1. AlNi$_2$Pd (P4/mmm), at 2.5 GPa: PET-OMat-S (machine-learned potential) atomic volume 12 Å3/atom
2. TaTi$_2$ZrGe$_2$ (P4mm): optPBE-vdW atomic volume 17 Å3/atom
3. SrRu2O6 (P-31m), -4.5% biaxial strain in the (0001) plane: r2SCAN atomic volume 13 Å3/atom
4. TiIrGe (P63/mmc): SCAN+rVV10 atomic volume 14 Å3/atom